Computed values

With r²SCAN+U, we obtain for Ba2Ni3Fe8Sb2O22 in C2/m an effective mass of electrons of 3.40 m_e.

With r2SCAN meta-GGA, we obtain for LaCO in C2/m an effective mass of electrons of 1.80 m_e.

With r²SCAN+rVV10, we obtain for BiSbTeSe2 in R3m, No. 160 an effective mass of electrons of 0.25 m_e.

With r2SCAN meta-GGA, we obtain for Zn2RbP3O10 in C2/c, No. 15 an effective mass of electrons of 0.54 m_e.

Calculations on NpTl2Cl6 in P21/c, No. 14 with r²SCAN+rVV10 yield an effective mass of electrons of 13.00 m_e.

Calculations on SrLiK2Cl5 in Cmc21, No. 36 with r²SCAN+rVV10 yield an effective mass of electrons of 0.86 m_e.

Calculations on C12H8O3S in P-1, No. 2 with r²SCAN+rVV10 yield an effective mass of electrons of 2.70 m_e.

With r²SCAN+rVV10, we obtain for KSbPo2 in C2/c, No. 15 an effective mass of electrons of 0.34 m_e.

Calculations on BeLiBr3 in P21/m, No. 11 with r²SCAN+rVV10 yield an effective mass of electrons of 0.51 m_e.

With r2SCAN meta-GGA, we obtain for Li2HgHfF8 in I-4 an effective mass of electrons of 0.97 m_e.

Calculations on MnC5O5I in Cmcm, No. 63 with r²SCAN+U+rVV10 yield an effective mass of electrons of 2.60 m_e.

With r²SCAN+rVV10, we obtain for TcSnBr6 in C2/m, No. 12 an effective mass of electrons of 1.80 m_e.

Calculations on NpCu2Br6 in P21/c, No. 14 with r²SCAN+rVV10 yield an effective mass of electrons of 47.00 m_e.

Calculations on MgNiVO9P2 in Pnma, No. 62 with r²SCAN+U yield an effective mass of electrons of 9.40 m_e.

Calculations on AgLi2AsS4 in I-42m, No. 121 with r2SCAN meta-GGA yield an effective mass of electrons of 0.76 m_e.

With r2SCAN meta-GGA, we obtain for BaZnC2N4 in Pbca, No. 61 an effective mass of electrons of 1.10 m_e.

Calculations on In2ScTlCl6 in R-3, No. 148 with r²SCAN+rVV10 yield an effective mass of electrons of 1.50 m_e.

With r2SCAN meta-GGA, we obtain for NaRbSeO3 in P-3m1, No. 164 an effective mass of electrons of 1.20 m_e.

Calculations on PSeS3 in P21/c, No. 14 with r²SCAN+rVV10 yield an effective mass of electrons of 0.72 m_e.

With r²SCAN+U, we obtain for FeBiO3 in R-3, No. 148 an effective mass of electrons of 4.10 m_e.

With r²SCAN+U+rVV10, we obtain for WLiBr6 in C2/m, No. 12 an effective mass of electrons of 3.10 m_e.

With r²SCAN+rVV10, we obtain for C11H11NO3 in P-1 an effective mass of electrons of 3.40 m_e.

Calculations on K2PbB2O6 in R-3m, No. 166 with r2SCAN meta-GGA yield an effective mass of electrons of 0.38 m_e.

With r2SCAN meta-GGA, we obtain for GaAlB2O6 in R-3, No. 148 an effective mass of electrons of 0.85 m_e.

Calculations on La2SrO4 in Pnma, No. 62 with r2SCAN meta-GGA yield an effective mass of electrons of 1.30 m_e.

With r²SCAN+U, we obtain for MgMnV4O12 in P1 an effective mass of electrons of 6.60 m_e.

With r²SCAN+U, we obtain for VCaBaF6 in P-31c, No. 163 an effective mass of electrons of 0.57 m_e.

With r2SCAN meta-GGA, we obtain for Cu2As2O7 in C2/m an effective mass of electrons of 3.30 m_e.

With r2SCAN meta-GGA, we obtain for Ag2CaGeS4 in I222, No. 23 an effective mass of electrons of 0.28 m_e.

Calculations on Cd2SnAs4 in Pnma with r²SCAN+rVV10 yield an effective mass of electrons of 0.20 m_e.

With r2SCAN meta-GGA, we obtain for CdZnSe4C4N4 in I-4, No. 82 an effective mass of electrons of 1.50 m_e.

With r²SCAN+rVV10, we obtain for Tl4CePm3S8 in R-3m an effective mass of electrons of 4.30 m_e.